| Formula | Space group | Case | Method | Remark | Result |
|---|---|---|---|---|---|
| reaction Ru(cymene)(chd)* → Ru(cyclo[C(CH(CH3)2)CHCHC(CH2)CHCH])(chd)* + H* on Ru(0001) precovered with 10.1 H per nm² | - | 1.59 nm² cell, chd: 1,3-cyclohexadiene, cymene: p-cymene | harmonic transition-state theory on rev-vdW-DF2 | this method missed its lab check on clean surfaces' barriers; the search may have missed a lower arrangement of the layer; may be too fast, as any rise to the separated fragments isn't counted | base-10 logarithm of the forward reaction rate constant in s⁻¹ at 200 °C 10.1; base-10 logarithm of the forward reaction rate constant in s⁻¹ at 300 °C 10.6; base-10 logarithm of the forward reaction rate constant in s⁻¹ at 400 °C 11.0 |
| non-crystalline In–Ga–Zn oxide with [In]:[Ga]:[Zn] = 1:1:4 | - | O atom (bonded to 1 In, 1 Ga and 2 Zn; 3.28 Å from the defect) at an O vacancy holding two H (charge +2; as one H on metal and a hydroxyl; the missing O was bonded to 4 Zn; nearest metals Zn at 2.0 Å, Zn at 2.3 Å, Zn at 2.3 Å, Zn at 2.3 Å and Zn at 3.5 Å) | DFT (r2SCAN) | not checked against measurements; a learned potential made the glass; without the cell's charged background, about 0.2 eV higher per unit of positive charge; with the core hole its sign may differ | ΔEB(O 1s, initial state) with respect to the pristine-film O average 0.34 eV; initial-state ΔBE(O 1s) vs. the same atom without the defect -0.04 eV |
| 4H-CSi | - | Sb substituting for Si (SbSi), 4H polytype, hexagonal (h) Si site, charge +1 | DFT (r2SCAN) | - | smallest eigenvalue of the on-site force-constant matrix of Sb 29.2 eV/Å²; on-site force constant of Sb along the intermediate principal axis 30.1 eV/Å²; on-site IFC of Sb (stiffest axis) 30.1 eV/Å² |
| amorphous ternary oxide containing indium and zinc in a mole ratio of 1 to 2 | - | Zn atom (bonded to 5 O; 3.29 Å from the defect) at interstitial H (charge +1; as a hydroxyl; nearest metals Zn at 2.5 Å, Zn at 2.6 Å, In at 2.6 Å, In at 2.6 Å and Zn at 2.8 Å) | HSE06 on r2SCAN geometries | such values missed their lab check; a learned potential made the glass | nuclear quadrupole coupling constant C_Q of ⁶⁷Zn -18.1 MHz |
| the reaction TiCl4* + SiH3* → TiCl3* + SiH3Cl* on Si-terminated C49-TiSi2(021) (axes a < c < b) | - | - | optB88-vdW//rev-vdW-DF2 | this method puts whole depositions too far uphill; the surface itself rearranges | ΔE_rxn (species adsorbed separately) -0.05 eV |
| alpha-Al2O3 | R-3c | P on O's site, charge -1 | hybrid DFT (HSE06) | - | smallest eigenvalue of the on-site force-constant matrix of P 13.7 eV/Å²; on-site force constant of P along the intermediate principal axis 33.9 eV/Å²; on-site IFC of P (stiffest axis) 46.4 eV/Å² |
| non-crystalline In–Ga–Zn oxide with [In]:[Ga]:[Zn] = 1:3:2 | - | Ga atom (bonded to 4 O; 2.49 Å from the defect) at interstitial H (charge +1; as a hydroxyl; nearest metals Ga at 2.4 Å, Ga at 2.5 Å, Ga at 2.5 Å, Ga at 2.7 Å and In at 3.2 Å) | HSE06 on r2SCAN geometries | such values missed their lab check; a learned potential made the glass | ⁷¹Ga C_Q -18.3 MHz |
| single gas-phase pair of neutral H and Al atoms | - | lowest electronic state found, positive if the Al end is positive | scalar-relativistic r2SCAN | - | dipole moment function μ(R) at R = 1.2 Å -1.52 D; dipole moment function μ(R) at R = 1.3 Å -1.23 D |
| the reaction CO2* → CO* + O* on Si-terminated CoSi2(111) | - | - | rev-vdW-DF2 | the barrier may be too low, as DFT didn't follow the whole path | C-O separation at the saddle point for the dissociating bond 1.75 Å; ν‡ (magnitude of the imaginary frequency, fixed slab) 142 1/cm; net atomic Bader charges summed over the adsorbate in the transition state -1.51 e; ZPE correction to Ea,fwd -0.06 eV |
| cubic BAs | F-43m | Na migration by the interstitial mechanism, path: the lowest for long-range travel, charge +1 | hybrid DFT (HSE06) | not checked against measurements | lowest eigenvalue of the saddle-point elastic dipole tensor relative to the orientation-averaged ground state (positive for lattice expansion) -9.3 eV; intermediate principal value of the saddle-point elastic dipole tensor relative to the orientation-averaged ground state (positive = expansive) 9.0 eV; maximum eigenvalue of the elastic dipole difference P_saddle − ⟨Pgs⟩, with ⟨ ⟩ the average over orientations (positive = expansive) 9.0 eV |
| WSe2 (4 layers, stacked AbA BcB CaC AbA) | - | sites lettered from the bottom, anions in capitals, in an applied vertical field D/ε0, positive upward, atoms held fixed, steps are vacuum above minus below, without the applied field's own drop | rev-vdW-DF2 | not checked against measurements | potential step at an applied field of 2 V/nm 4376.9 mV |
| the reaction CC(O)CCO* → 2 CCO* on Mo(321) | - | - | r2SCAN+rVV10//rev-vdW-DF2 | not checked against measurements | ΔE_rxn (species adsorbed separately) -0.42 eV |